DFT (r2SCAN) gives Nb4N3H2 (P-3m1) a ρ_calc of 7.90 g/cc, a decomposition energy ΔEd (compound minus competing phases) of 80 meV per atom, a cohesive energy (E_coh) of 5.87 eV per atom and a Fermi-level density of states of 0.34 per eV per atom.
DFT (r2SCAN) predicts that LuAl(HF2)3F3 (R3) has a ρ_calc of 3.78 g/cc, a decomposition energy ΔEd (compound minus competing phases) of 50 meV per atom and a cohesive energy (E_coh) of 4.65 eV per atom.
DFT (r2SCAN) gives V3Sn2Se2 (R-3m) (no spin) a ρ_calc of 6.94 g/cc, a cohesive energy (E_coh) of 4.02 eV per atom and a Fermi-level density of states of 0.562 per eV per atom.
DFT (r2SCAN) predicts that Na2HgSnS4 (I-4) has a ρ_calc of 3.80 g/cc, a decomposition energy ΔEd (compound minus competing phases) of 36 meV per atom and a cohesive energy (E_coh) of 3.01 eV per atom.